Calculated properties

According to PBEsol, a zirconium atom occupying a strontium lattice site (site 2 of 2) in Ti2ScSr3O9 [#164] (substitution level 1/6) has a substitution energy of -2.0 eV.